Calculated properties

compound  system  theory  remark  relaxation volume in charge state +1 with the Fermi level at the valence band maximum [Å3]  ΔV_rel (q = +1, EF = EC) [Å3]  slope of defect formation energy vs. (001) biaxial tensile strain, charge state +1, Fermi level at VBM [meV/%]  strain derivative of the defect formation energy under uniaxial tension along [100], charge state +1, Fermi level at the VBM [meV/%]
m-HfO2  boron interstitial, most favourable atomic arrangement for each defect charge  DD-r2SCAN  not checked against measurements  4.5  5.7  -141  -51